Si3Ge (P-4m2) with Ga on 1.56% of the Ge sites (1.9×10²⁰ cm⁻³) (ordered alloy, periodic array of neutral dopants, at the undoped r2SCAN lattice, no spin-orbit coupling) was studied in r²SCAN (remark: the same calculation in HSE06 missed its lab check), where its optical effective mass of the holes equals 0.318 m_e and its unscreened plasma energy equals 0.903 eV. AlSb (F-43m) with Mg on 6.25% of the Al sites (1.1×10²¹ cm⁻³) (periodic array of neutral dopants, at the undoped r2SCAN+rVV10 lattice, no spin-orbit coupling) was studied in r²SCAN (remark: the same calculation in HSE06 missed its lab check), where its optical effective mass of the holes equals 0.470 m_e and its unscreened plasma energy equals 1.77 eV. Within r²SCAN, C-doped AlSb (F-43m, 5.4×10²⁰ cm⁻³, 3.12% of Sb sites substituted) (ordered neutral dopants, r2SCAN+rVV10 lattice parameters of the pristine host, spin-orbit coupling neglected) (remark: the same calculation in HSE06 missed its lab check) is found to have an optical effective mass of the holes of 0.427 m_e and a unscreened plasma energy of 1.31 eV. vanadium-doped 2H-MoTe2 (P63/mmc) at a doping level of 2.6×10²⁰ atoms/cm³ (2% Mo-site substitution) (bulk layered host at its undoped r2SCAN+rVV10 lattice constants, regularly spaced neutral dopants, without spin-orbit effects) was studied in r2SCAN on r2SCAN+rVV10 geometries (remark: the same calculation in HSE06 missed its lab check; the mass is rough, as the band is strongly mixed; the sampled k-points may miss some valleys), where its optical effective mass of the holes equals 1.46 m_e and its unscreened plasma energy equals 0.495 eV.